Simulation summary

r2SCAN run on LaB2C2 (No. 140) finished: basal-plane resistivity due to electron-phonon scattering at room temperature = 11.83 micro-ohm cm, phonon-induced electrical resistivity in the c direction at room temperature = 21.87 micro-ohm cm, electron-phonon coupling constant λ = 0.323, electronic mean free path ℓ at room temperature = 13.73 nm
PBEsol run on Ca2Rh (No. 140) finished: basal-plane resistivity due to electron-phonon scattering at room temperature = 15.58 micro-ohm cm, phonon-induced electrical resistivity in the c direction at room temperature = 11.23 micro-ohm cm, electron-phonon coupling constant λ = 0.221, electronic mean free path ℓ at room temperature = 12.18 nm